Crystal & Symmetry & Method & Mean free path of electrons at 300 K in r2SCAN [nm] \\
\hline
gallium hafnium nitride GaHf4N3 & P63/mmc & phonons alone in r²SCAN, at 300 K & 6.9 \\
ScNiCu intermetallic & Cmcm & phonons alone in r²SCAN, at 300 K & 6.3 \\